Calculated properties

We ran harmonic transition-state theory on optB88-vdW//rev-vdW-DF2 on the reaction Cu(hfac)(cod)* → Cu(CF3C(O)CC(CF3)O)(cod)* + H* on Cu(111) (cod: 1,5-cyclooctadiene, hfac: hexafluoroacetylacetonate) (remark: the same calculation in rev-vdW-DF2 missed its lab check on barriers; only an estimate, as no saddle converged) and found that its log10 k$_{f}$(200 °C) in s⁻¹ is 1.2, its log10 k$_{f}$(300 °C) in s⁻¹ is 3.3, its log10 k$_{f}$(400 °C) in s⁻¹ is 4.7, its log10 of the backward rate constant in site⁻¹ s⁻¹ at 300 °C and unit coverages is 6.1 and its log10 of the reaction probability per gas-surface collision at 300 °C is -3.2.